First-principles data

compound	symmetry	functional	result
monoclinic Na2VF5	C2/c, #15	r²SCAN+U	V 3d electron count per atom (filled states) 2.9; band center ε_3d − E_VBM of occupied V states -2.29 eV; F 2p electron count per atom (filled states) 5.7; band center ε_2p − E_VBM of occupied F states -4.59 eV
tetragonal La10Ge4N3	I4/mmm, #139	DFT (r2SCAN)	ħω_p (intraband, unscreened) 3.02 eV; minimum unscreened ħω_p over polarizations 1.98 eV; position of the lowest plasmon resonance 11.23 eV; percentage of solar radiation absorbed by an opaque slab 52 %; VLT (10 nm film) 30 %; width of the energy range where the principal components of Re ε differ in sign 0.00 eV